Task: estimate the r2SCAN result for Hf2ZrBeN (Cmcm).
Answer: bulk modulus B0 152 GPa

Task: estimate the r2SCAN result for Fe3Ni3Ge2 (P-4m2).
Answer: bulk modulus B0 185 GPa

Task: estimate the PBE result for Mn3IrSi (P213).
Answer: bulk modulus B0 140 GPa

Q: What does r²SCAN+U give for Be2NiFeO4 (P-3m1)?
A: The bulk modulus B0 is 187 GPa.

Task: estimate the r2SCAN result for NaGa2H7 (P21).
Answer: bulk modulus B0 6 GPa

Q: What does r2SCAN give for ScGa2 (Cmmm)?
A: The bulk modulus B0 is 82 GPa.

Task: estimate the r2SCAN result for MgV2Rh5Pd4 (Pmm2).
Answer: bulk modulus B0 207 GPa

Task: estimate the r²SCAN+rVV10 result for Hg3IBr5 (Cc).
Answer: bulk modulus B0 13 GPa

Task: estimate the r2SCAN result for double perovskite Pr2FeCrO6.
Answer: bulk modulus B0 184 GPa

Task: estimate the r2SCAN result for Y2BeSi3 (P6/mmm).
Answer: bulk modulus B0 101 GPa

Q: What does r2SCAN give for MnIr3Si2 (P21/m)?
A: The bulk modulus B0 is 192 GPa.

Q: What does r2SCAN give for CaPd2As2 (I4/mmm)?
A: The bulk modulus B0 is 97 GPa.

Task: estimate the r2SCAN result for CaTa2O4 (Pnnm).
Answer: bulk modulus B0 174 GPa

Task: estimate the r²SCAN+rVV10 result for MoO3 (P21/m) (spin-paired calculation).
Answer: bulk modulus B0 46 GPa

Task: estimate the r2SCAN result for Y3Ni2RhGa3 (P-62m) (spin-paired calculation).
Answer: bulk modulus B0 105 GPa

Task: estimate the r2SCAN result for SrZnAsF (P4/nmm).
Answer: bulk modulus B0 60 GPa